{"compound": "wurtzite indium nitride", "system": "vanadium substituting for indium, charge +2", "method": "HSE", "remark": "from a small supercell, whose images affect the defect strongly", "nearest-neighbor V–N distance [Å]": 1.83, "spring constant for stretching between vanadium and the closest nitrogen atom [eV/Å²]": 12.0, "V–N distance (2nd to 4th nearest N atoms) [Å]": 1.86, "bond-stretching force constant between vanadium and each of its 2nd to 4th closest nitrogen atoms [eV/Å²]": 10.2}